## rock-salt NaBr (Fm-3m), +2.4% biaxial strain in the (001) plane, other dimensions held
r2SCAN+rVV10 results
remark: doubtful
lowest optical phonon at the zone centre (negative if imaginary): 133.1 cm⁻¹

## hexagonal-diamond Ge (P63/mmc), at 3 GPa
DFT-PBEsol results
lowest optical phonon at the zone centre (negative if imaginary): 44.85 cm⁻¹

## anatase TiO2 (I41/amd), +2% biaxial strain in the (001) plane
GFN1-xTB (tight binding) results
lowest optical phonon at the zone centre (negative if imaginary): -97.88 cm⁻¹

## SrAl2HfO6 (P-3m1)
MACE-MPA-0 (machine-learned potential) results
lowest optical phonon at the zone centre (negative if imaginary): 87.63 cm⁻¹

## chalcopyrite MgSiP₂, -1.6% uniaxial strain along [001]
DFT-PBEsol results
lowest optical phonon at the zone centre (negative if imaginary): 115.0 cm⁻¹

## Zn₃S₂Se (P3m1, no. 156), at 6 GPa
DFT-PBEsol results
lowest optical phonon at the zone centre (negative if imaginary): 47.88 cm⁻¹

## InOBr (Pmmn, no. 59), +3% uniaxial strain along [010]
PBE+D3(BJ) results
lowest optical phonon at the zone centre (negative if imaginary): 50.31 cm⁻¹
mean electronic relative permittivity: 4.200
long-wavelength refractive index (mean over directions): 2.049

## TaS₂, 2D slab, -1.2% biaxial strain in its plane
PET-OMAD-S (machine-learned potential) results
lowest optical phonon at the zone centre (negative if imaginary): 240.6 cm⁻¹

## B₅AlN₄P₂ (Cm, no. 8)
PET-OMat-S (machine-learned potential) results
lowest optical phonon at the zone centre (negative if imaginary): 139.1 cm⁻¹

## hexagonal BN, +3% uniaxial strain along [11-20], other dimensions held
rev-vdW-DF2 results
lowest optical phonon at the zone centre (negative if imaginary): 36.09 cm⁻¹

## NbCr2CN2 (P3m1)
SevenNet-0 (machine-learned potential) results
lowest optical phonon at the zone centre (negative if imaginary): 10.49 cm⁻¹

## Ti4Si3Ge (Pmmm)
PET-OMat-S (machine-learned potential) results
lowest optical phonon at the zone centre (negative if imaginary): -69.15 cm⁻¹